Simulation summary

[HSEsol] V4MnAl (P4/mmm): density of states within about 0.2 eV of the Fermi level = 0.651 states/eV per atom
[HSE06] Th3N4 (R-3m), yttrium incorporated on the thorium sublattice (4-fold site), 1 of 21 replaced (remark: doubtful: it includes the strain energy of another functional's geometry): substitution energy = 1.94 eV
[r²SCAN] TiAg4 (I4/m), (100) surface, 6.4 Å film: work function = 4.35 eV
[HSE06] SrAl6 (P4/mmm) (remark: doubtful: it includes the strain energy of another functional's geometry): formation energy = -0.09 eV/atom